{"compound": "Ni3Rh (111)", "space_group": "Pm-3m", "system": "6.2 Å film", "method": "HSEsol", "remark": "doubtful", "work function [eV]": 4.4}
{"compound": "Ru3Cr (100)", "space_group": "Imm2", "system": "6.7 Å film", "method": "PBEsol", "remark": "doubtful", "work function [eV]": 4.4}
{"compound": "NbCo6Al5", "space_group": "Cmmm", "system": "(010) surface, 12.2 Å film", "method": "vdW-DF2", "work function [eV]": 4.7}
{"compound": "GeSeTe", "space_group": "C2/m", "system": "sheet, 1 layer", "method": "vdW-DF3-opt2", "remark": "doubtful", "work function [eV]": 5.0}